Calculated properties

At the harmonic transition-state theory on rev-vdW-DF2 level, the dissociation of adsorbed CH2N into adsorbed CH2 and N on Ni/Si-terminated NiSi(010) (b < a < c setting) (remark: this method missed its lab check on barriers) shows a base-10 logarithm of the forward reaction rate constant in s⁻¹ at 200 °C of 0.3, a base-10 logarithm of the forward reaction rate constant in s⁻¹ at 300 °C of 2.7, a base-10 logarithm of the forward reaction rate constant in s⁻¹ at 400 °C of 4.4 and a log10 kb (s⁻¹ per site, unit coverages) at 300 °C of -5.7.
According to HSE06, a La_Ba center in rhombohedral barium metatitanate (remark: a further charge may be stable; this method missed its lab check) has a highest stable charge state of 1 e and a lowest value of q among the stable charge states of 0.00 e.
At the PBEsol on HSE06 geometries level, the F_O–Sc_Hf complex in m-hafnium(IV) oxide (charge -1, spin 1/2, on the O site with 3 Hf at a mean 2.08 Å, about C1 symmetry, nucleus: Hf with 7 O at 2.07 to 2.24 Å, 3.22 Å from the atom with the most spin) (remark: hardly checked against measurements for such a metal; the orbital term is left out, and may be large; the isotropic part lacks core polarization) shows a ¹⁷⁷Hf Fermi contact hyperfine interaction of -10.4 MHz and a ¹⁷⁷Hf anisotropic hyperfine parameter b (A∥ = a + 2b) of 5.28 MHz.
According to LAK on r2SCAN geometries, an O atom (bonded to 2 In and 2 Ga at 1.92 to 2.52 Å) in non-crystalline In–Ga–Zn oxide with [In]:[Ga]:[Zn] = 1:2:1 (melt-quench model no. 8, without defects) (remark: such values missed their lab check; a learned potential made the glass) has a ¹⁷O quadrupole coupling constant (C_Q) of -3.85 MHz.
According to rev-vdW-DF2, adsorbed Mo(PF3)6 on Mo(110) with preadsorbed CO at 8.0 per nm² (1.75 nm² surface supercell) has a net charge of the adsorbed species by Bader analysis of -0.02 e, a ΔWF on adsorption of -0.11 eV and a highest harmonic vibrational frequency of the adsorbate of 912 cm^-1.
According to PBEsol, the band of the symmetric Hf-C stretch of CH bonded to two C and Hf (mixed with the skeletal bend at Hf bonded to five C and three O; one mode per cell) at the reacting site before the step O-Hf(C5H5)(OH)2* + H2O → O-Hf(OH)3* + CpH (earlier: HfCp(NMe2)3 binds at O-H and loses NMe2 as HNMe2, then H2O replaces the grafted group's NMe2 with OH, releasing HNMe2 (twice)) on α-cristobalite SiO2(101) with 4.9 single silanols per nm² (1.6 nm² cell) (remark: not checked against measurements; less sure, as it couples to atoms that were held; rough, from few k-points) has an IR intensity per cell summed over both in-plane directions of 3.6 km/mol.
According to r2SCAN, an O atom (bonded to 1 In and 2 Ga; 2.76 Å from the defect) at an O vacancy (charge 0; the missing O was bonded to 3 Ga; nearest metals Ga at 1.6 Å, Ga at 2.5 Å, Zn at 2.6 Å, Ga at 2.6 Å and Ga at 3.3 Å) in non-crystalline In–Ga–Zn oxide with [In]:[Ga]:[Zn] = 1:3:2 (remark: such values missed their lab check; a learned potential made the glass) has a ¹⁷O quadrupole coupling constant (C_Q) of 4.57 MHz and an electric field gradient asymmetry parameter of 0.65.
At the HISS level, the N_O–Sn_Ga complex in indium gallium zinc oxide (P2/m, #10) (ordered cations, at the O site with nearest neighbours 2 Ga + 2 Zn (d_avg = 2.03 Å), spin moment 1 μB in the +3 charge state and 0 μB in the +2 charge state) (remark: one charge is never the lowest (negative U); the pair isn't bound at some charges; such values missed their lab check) shows an emission FWHM at 0 K for electron capture in charge state +3 of 0.54 eV.
According to HSE06, the F_O–H_i complex in alpha-quartz germanium(IV) oxide (P3121, #152) (charge +1, spin 1/2, about C1 symmetry, nucleus: F with 1 Ge at 1.72 Å, part of the defect, 3.08 Å from the atom with the most spin) (remark: this charge is never the stable one; in a test radical the isotropic part was over 25% off the all-electron value) has an isotropic ¹⁹F hyperfine coupling constant of 5.78 MHz and an anisotropic hf coupling A_aniso of ¹⁹F (A∥ = A_iso + 2A_aniso) of 1.30 MHz.
At the harmonic transition-state theory on optB88-vdW//rev-vdW-DF2 level, the reaction Al(CH3CH(CH2)CH3)2I* → Al(CH3CH(CH2)CH3)2* + I* on Al-terminated D023-ZrAl3(110) (remark: the same calculation in rev-vdW-DF2 missed its lab check on barriers) shows a base-10 logarithm of the forward reaction rate constant in s⁻¹ at 200 °C of 9.8, a base-10 logarithm of the forward reaction rate constant in s⁻¹ at 300 °C of 10.4, a base-10 logarithm of the forward reaction rate constant in s⁻¹ at 400 °C of 10.9, a log10 kb (s⁻¹ per site, unit coverages) at 300 °C of 6.8 and a base-10 logarithm of the reactive sticking coefficient at 300 °C of 0.0.
At the RPBE level, the H-decorated Σ3(111)/[1-10] coherent twin GB in fcc-Al (1.21 solute atoms/nm²) (remark: the same calculation in r2SCAN missed its lab check; the solute's site lies off the boundary plane) shows an energy change on moving the solute from its most stable bulk Al site to the most stable segregation site (negative if bound) of -0.03 eV.
According to HSE06, a Fe_Pb center in orthorhombic lead(II) zirconate (Wyckoff site 4g, coordinated by 4 O atoms, average bond length 2.50 Å) (remark: less sure for a partly filled d or f shell; a charge may not be stable; the host's gap is unsure; this method missed its lab check) has a transition level ε(3-/-) measured from the VBM of 3.64 eV and a transition level ε(3-/-) measured down from the CBM of 0.28 eV.